First-principles data

DFT (r2SCAN) run on Li3Pd4Sb in I4/mmm finished: ρλ product along the least favorable axis = 18.8 ×10⁻¹⁶ Ω m²
DFT (r2SCAN) run on K2MgWO2(PO4)2 in P41212 finished: me* in the ab plane = 19 m0, me*[001] = 12 m0
hybrid DFT (HSE06) run on Bi3TaO7 in P-1 finished: calculated bandgap energy = 3.7 eV
DFT (r2SCAN) run on LaAl2 in P6/mmm finished: smallest aluminum–aluminum separation d_min = 2.58 Å, minimum lanthanum–aluminum bond distance d_min = 3.41 Å